First-principles data

According to r²SCAN, an In atom (bonded to 6 O at 2.06 to 2.23 Å) in a-InGaZnO4 obtained at a quenching rate of 3 K ps⁻¹ (pristine structure from quench run 2) (remark: such values missed their lab check, which had only other elements; a learned potential made the glass; the sign means little, as η is near 1) has a quadrupole coupling constant C_Q of ¹¹⁵In of -170 MHz and a η_Q of 0.92.
According to r2SCAN ΔSCF on r2SCAN+rVV10 geometries, an O atom (bonded to C and Hf, and to Si of the surface; O-C 1.44 Å, O-Hf 2.14 Å, O-surface Si 1.75 Å) of intact adsorbed Hf(OMe)4 on dried amorphous SiO2, with strained, exposed Si and 1.4 free OH per nm² (coverage 0.69 per nm²) (remark: not checked against measurements; one small patch, and a learned potential made the glass; the surface is metastable, as it has a lower form; at best metastable, as a reacted form is lower) has an O 1s core-level shift (CLS) from the O with bonded neighbors C and Hf in an isolated Hf(OMe)4 molecule of 2.50 eV, an initial-state part of the O 1s shift (relative to O bonded to C and Hf in gaseous Hf(OMe)4) of 3.03 eV and a final-state (screening) part of the O 1s shift (relative to O bonded to C and Hf in gaseous Hf(OMe)4) of -0.53 eV.